Computed values

| compound | symmetry | system | measured | method | calculated energy gap [eV] |
|---|---|---|---|---|---|
| Rb₂AgRhCl₆ | P3̄m1 | (101̄0)-oriented surface, 12.0 Å thick film | - | hybrid DFT (HSE06) | 3.2 |
| TlGaSe2 | I4/mcm | (100) surface, 11.9 Å film | bulk TlGaSe2 (monoclinic, C2/c): band gap 1.95 eV (indirect) | GW (G₀W₀@PBE) | 1.6 |
| BaNiAuP | P4/nmm | (100)-oriented surface, 3.9 Å thick film | - | PBEsol+DMFT | 0.0 |
| Nb₄VGa₃ | I4/mcm | - | - | hybrid DFT (HSE06) | 0.0 |
| Pt₂Pd₇ | P3̄1m | - | - | DFT (PBEsol) | 0.0 |
| CaLa2Pd2 | P4/mbm | (100) surface, 11.9 Å film | - | hybrid DFT (HSE06) | 0.0 |
| Al₃InN₄ | Amm2 | - | - | hybrid DFT (HSE06) | 3.4 |
| CuP₄ | - | thin film exposing the (010) face, ≈7 Å thick, P → As substitution at the outermost P sites | - | hybrid DFT (HSE06) | 0.0 |
| Hg2Mg2SSe3 | Cm | - | - | DFT (r2SCAN) | 0.5 |
| YGaI₄ | C2/m | freestanding sheet, thickness of 2 layers | - | hybrid DFT (HSE06) | 2.0 |
| Hf3Pd5 | P4/mmm | (110) surface, 9.6 Å film | - | mBEEF | 0.0 |
| Cd₄SnSe₅ | I4/mmm | (100)-oriented surface, 4.0 Å thick film | - | r2SCAN+rVV10 | 1.5 |